DFT results

TASK predicts that Y2Se2Te in Immm, orthorhombic has a calculated VBM–CBM gap of 2.62 eV.